Simulation summary

| Compound | Space group | Theory | Calculated direct QP gap (G₀W₀+SOC) [eV] | Calculated energy difference between the lowest direct and fundamental quasiparticle gaps (G₀W₀ including spin–orbit coupling) [eV] |
|---|---|---|---|---|
| rhombohedral RbBiS<sub>2</sub> | R-3m | G₀W₀@r²SCAN (with r²SCAN's spin-orbit coupling added) | 2.09 | 0.36 |
| monoclinic Ag<sub>2</sub>CdSiTe<sub>3</sub>Se | Cm | G₀W₀@r²SCAN (with r²SCAN's spin-orbit coupling added) | 1.14 | 0.00 |
| monoclinic Na<sub>2</sub>GaAlO<sub>4</sub> | P2/m | G₀W₀@r²SCAN (with r²SCAN's spin-orbit coupling added) | 7.18 | 0.27 |
| monoclinic Li<sub>2</sub>(NH<sub>3</sub>)<sub>2</sub>Te | C2/m | G₀W₀@r²SCAN (with r²SCAN's spin-orbit coupling added) | 4.11 | 0.00 |
| InBO3 | P-62c | G₀W₀@r²SCAN (with r²SCAN's spin-orbit coupling added) | 4.76 | 0.25 |
| monoclinic Ca<sub>2</sub>MgCdS<sub>4</sub> | P2/m | G₀W₀@r²SCAN (with r²SCAN's spin-orbit coupling added) | 4.48 | 0.10 |
| Hg3AlAsSF4 | P3m1 | G₀W₀@r²SCAN (with r²SCAN's spin-orbit coupling added) | 2.88 | 1.01 |
| triclinic Ag<sub>2</sub>Hg<sub>2</sub>SiSeS<sub>4</sub> | P1 | G₀W₀@r²SCAN (with r²SCAN's spin-orbit coupling added) | 1.55 | 0.15 |
| CsNbSe2 | P63/mmc | G₀W₀@r²SCAN (with r²SCAN's spin-orbit coupling added) | 1.25 | 0.67 |
| beta-KBiS<sub>2</sub> | - | G₀W₀@r²SCAN (with r²SCAN's spin-orbit coupling added) | 2.11 | 0.33 |
| orthorhombic CdSiN<sub>2</sub> | Pna2<sub>1</sub> | G₀W₀@r²SCAN (with r²SCAN's spin-orbit coupling added) | 3.64 | 0.55 |
| M-type LuTaO<sub>4</sub> | C2/c | G₀W₀@r²SCAN (with r²SCAN's spin-orbit coupling added) | 6.43 | 0.13 |